Computed values

According to r2SCAN+rVV10 with PBEsol's Born charges and ε∞, AgTaO3 crystallized in a perovskite lattice (stress-free, space group R-3c, pseudocubic axes a ≤ b ≤ c, single domain at 0 K and fixed strain) (remark: this method missed its lab check; the soft mode is very sensitive to the pseudopotentials) has a differential permittivity along c averaged over fields from −1 to +1 MV/cm of 154, a polarization change ΔP along c under an applied field of 1 MV/cm of 13.54 μC/cm2 and a c-axis energy storage density (ESD) at 1 MV/cm of 5.75 J/cm³.